Ba2Se3 (space group P-1), (010) surface, 19.6 Å film
functional: r2SCAN+SOC
ionization energy: 3.58 eV

Mg2Si (space group Fm-3m), Ni substituting for Mg, 1 in 16
functional: DFT-PBEsol
lattice constant a: 6.257 Å
mean distance from the doped site to its 4 nearest neighbours: 2.541 Å
change in volume per atom: -3.231 %

V2Mo5 (space group C2/m), (001) surface, 20.4 Å film
functional: r2SCAN+rVV10+SOC
work function: 3.82 eV

InSn3Se4 (space group P4/mmm), (110) face, 11.8-Å-thick slab
functional: DFT (LDA)
remark: doubtful: the cells may differ in a second way, such as a distortion that only some of them made, so their differences needn't come from the stated change
density of states within about 0.2 eV of the Fermi level: 0.186 states/eV per atom